Calculated properties

With DFT (PBEsol), we obtain for intermetallic Sc2PdAg (space group #225) a magnetic moment of 0.0 μ_B/atom.

Calculations on calcium tantalum nitride (Ca3Ta4N8) (space group #166) with DFT (r2SCAN) yield a magnetic moment of 0.0 μ_B/atom.

Calculations on intermetallic InSn4 (space group #191) with DFT (r2SCAN) yield a magnetic moment of 0.0 μ_B/atom.

With r2SCAN+U, we obtain for bismuth copper oxide (BiCu2O4) (space group #74) (remark: the magnetic order is undecided) a magnetic moment of 0.1 μ_B/atom.

With DFT (r2SCAN), we obtain for intermetallic LiAl3 (space group #166) a magnetic moment of 0.0 μ_B/atom.

With DFT (r2SCAN), we obtain for actinium gold antimonide (Ac3Au3Sb4) (space group #220) a magnetic moment of 0.0 μ_B/atom.

With DFT (r2SCAN), we obtain for lithium magnesium aluminum sulfide (LiMg2AlS4) (space group #121) a magnetic moment of 0.0 μ_B/atom.

With r2SCAN+rVV10, we obtain for intermetallic Cs4HgCdSn2 (space group #12) a magnetic moment of 0.0 μ_B/atom.

With hybrid DFT (HSE06), we obtain for Ba2SrWO6 (space group P21/c) a magnetic moment of 0.0 μ_B/atom.

Calculations on magnesium zinc sulfide (MgZn2S3) (space group #119) with r2SCAN+rVV10 yield a magnetic moment of 0.0 μ_B/atom.

With rev-vdW-DF2, we obtain for silver telluride (AgTe4) (space group #166) a magnetic moment of 0.0 μ_B/atom.

With r2SCAN+U, we obtain for magnesium cobalt oxide (Mg17CoO18) (space group #164) (remark: the magnetic order is undecided) a magnetic moment of 0.1 μ_B/atom.

With r2SCAN+rVV10, we obtain for cadmium zinc iodide (CdZn2I6) (space group #43) a magnetic moment of 0.0 μ_B/atom.

With DFT (r2SCAN), we obtain for Al1 Li1 Mg2 Na1 O12 P3 (space group #45) a magnetic moment of 0.0 μ_B/atom.

Calculations on cesium rubidium tin oxide (Cs3RbSnO4) (space group #14) with DFT (r2SCAN) yield a magnetic moment of 0.0 μ_B/atom.

Calculations on cesium scandium bromide (CsScBr4) (space group #14) with hybrid DFT (HSE06) yield a magnetic moment of 0.0 μ_B/atom.

With r2SCAN+U, we obtain for Ba4 Fe1 O12 Ru2 Sr1 (space group #75) (remark: the magnetic order is undecided) a magnetic moment of 0.0 μ_B/atom.

Calculations on sodium platinum sulfide (NaPt2S3) (space group #186) with optB86b-vdW yield a magnetic moment of 0.0 μ_B/atom.

Calculations on C1 Si2 Te1 (space group #113) with DFT (r2SCAN) yield a magnetic moment of 0.0 μ_B/atom.

Calculations on As4 Cd2 Ge1 (space group #62) with r2SCAN+rVV10 yield a magnetic moment of 0.0 μ_B/atom.

Calculations on Ge5 Si2 Ti9 (space group #121) with DFT (PBEsol) yield a magnetic moment of 0.0 μ_B/atom.

With r2SCAN+U, we obtain for LiFe2GaRh2O8 (space group P212121) a magnetic moment of 0.0 μ_B/atom.

Calculations on Ag1 As2 H2 In1 Sr2 (space group #115) with DFT (r2SCAN) yield a magnetic moment of 0.0 μ_B/atom.

Calculations on Ag3 Ge3 P6 Sn2 (space group #217) with DFT (r2SCAN) yield a magnetic moment of 0.0 μ_B/atom.